Computed values

Within r²SCAN+rVV10 with HSE06 band edges, Fm-3m VN(100) on I-42d CuAlS2(110) (remark: this method failed a lab check: a barrier's change between two metals on one substrate) is found to have a ΦBn of 1.77 eV and a ΦBp of 1.36 eV.